crystal; space group; method; remark; maximum zone-center phonon frequency (no LO-TO splitting) [1/cm]
In6NSb5; Pmm2; PET-OMAD-S (machine-learned potential); without LO-TO splitting; 484
CsInS2; R-3m; MACE-MPA-0 (machine-learned potential); without LO-TO splitting; 261
Ba2Ag2ZnO2Te2; I4/mmm; PBEsol; without LO-TO splitting; 331
IrCu6; C2/m; PBEsol; without LO-TO splitting; 250
C14H4Se12; P21; PET-OMat-S+D3(BJ) (machine-learned potential); without LO-TO splitting; 3105
CsAuZnSe2; Cmme; MACE-MPA-0 (machine-learned potential); without LO-TO splitting; 216
Ag5Zn2; I4/mmm; MACE-MPA-0 (machine-learned potential); without LO-TO splitting; 142
LuBiO4; I4_1/amd; PET-MAD-S 1.6+D3(BJ) (machine-learned potential); without LO-TO splitting; 743